Computed values

According to WC, HfTaVSi₆ (No. 3) has a density of states within about 0.4 eV of the Fermi level of 0.293 states/eV per atom.
According to rVV10, W₂TiMoTe₈ (No. 25) has a density of states within about 0.4 eV of the Fermi level of 0.487 states/eV per atom.
According to SOGGA11, a neutral vacant scandium site in ScRhPt₂ (No. 123) (32-atom simulation cell) has a density of states within about 0.4 eV of the Fermi level of 0.903 states/eV per atom.
At the LDA level, a nitrogen dopant on a sulfur site (site 5 of 6) in Cd₃HgZn₂S₆ (No. 156) (sublattice concentration 1/18) (remark: doubtful) shows a net spin moment of the cell of 0.129 μB and a largest spin moment on one atom of 0.014 μB.
At the r2SCAN level, the (11-20) surface of Ga5NP3As (R3m) (3.8 Å film) shows a surface energy of 0.47 J/m².
According to r2SCAN, the (0001) surface of SnNi2Se3 (P-3m1) (15.2 Å film) has a work function of 4.70 eV.
At the r2SCAN level, BiSbGe₂O₇ (No. 5) shows an electron effective mass of 0.47 electron masses.
According to r2SCAN, the (101) face of Ti₄Ru₅Ge (No. 123) (9.0 Å thin film) has a surface energy of 2.92 J/m².